Simulation summary

Task: estimate the r²SCAN result for TeO3 [R-3c].
Answer: calculated density 6.32 g/cm³, energy relative to competing phases -52 meV atom⁻¹ and cohesive energy of the solid 3.63 eV/atom
Measurements on it find a density of 5.07 g/cm³.

Q: What does r2SCANh give for hexagonal BiInO2 [P6_3/mmc, hexagonal]?
A: The calculated density is 8.90 g/cm³ and the energy relative to competing phases is 85 meV atom⁻¹.